[MACE-MPA-0 (machine-learned potential)] germanium nitride [No. 141], germanium-site gold (6-fold site), 1/12 substitution: substitutional energy = 4.37 eV
[HSE] Ba2PI [No. 166]: volume = 40.7 Å³/atom
[GGA-PBEsol] PdMnYSi2 [No. 119], (1 0 0) facet, 6.0 Å slab: net spin moment = 0.64 μ_B/atom
[r2SCAN+D3(BJ)] Pt3Hf2Se5Te5 [No. 1], neutral tellurium vacancy (site 2 of 5), 30-atom simulation cell, with respect to the elemental phases: energy of formation = 1.98 eV
[HISS] SrZnSb2 [I4/mmm], (100) surface, 10.9 Å film (remark: doubtful: it includes the strain energy of another functional's geometry): surface energy γ = 0.64 J/m²
[r2SCAN+rVV10] LaOH [No. 216], neutral lithium interstitial defect, 24-atom simulation cell, with respect to the elemental phases: energy of formation = 1.48 eV
[r2SCAN+SOC] Pt12AgZn3 [P4/mmm], neutral Ag-on-Pt antisite (site 3 of 5), 32-atom cell: DOS near E_F (about ±0.4 eV) = 0.728 states/eV per atom
[HSE] GaNa4I5 [No. 12], (1 1 0) facet, 8.6 Å slab: calculated smallest direct gap = 3.848 eV
[HISS] CuPd2Fe [No. 139], (1 0 0) facet, 9.7 Å slab (remark: doubtful: the cells may be in different spin or electronic states, so their differences needn't come from the stated change): net spin moment = 0.99 μ_B/atom
[HSE] Bi2PtCs2 [No. 63]: volume = 42.6 Å³/atom
[EV93] SbAlTe3 [P21/m], (010) surface, 8.1 Å film: EA = 3.60 eV
[PET-OMat-S (machine-learned potential)] Ga4Al2PBi2Sb3 [P1]: volume = 29.5 Å³/atom
[r²SCAN] PdMo2Hf3 [No. 65], neutral hafnium vacancy (14-fold site), 24-atom supercell: DOS near E_F (about ±0.4 eV) = 0.870 states/eV per atom
[r2SCAN+SOC] ZrHf2C3 [No. 2], zirconium-site scandium, 1/4 substitution: DOS near E_F (about ±0.4 eV) = 0.165 states/eV per atom
[SevenNet-0 (machine-learned potential)] iron tetraboride [No. 58]: Hill-averaged shear modulus G_H = 58.79 GPa, VRH Young's modulus = 160.6 GPa, polycrystalline Poisson's ratio ν (Hill average) = 0.366, v_L (polycrystal) = 7.789 km s⁻¹, transverse sound velocity v_t of the polycrystalline aggregate = 3.580 km s⁻¹, Debye characteristic temperature from elastic data = 622.7 K
[HISS] WV3 [No. 225], neutral vanadium vacancy (next to 4 V and 4 W), 32-atom supercell: DOS near E_F (about ±0.4 eV) = 0.966 states/eV per atom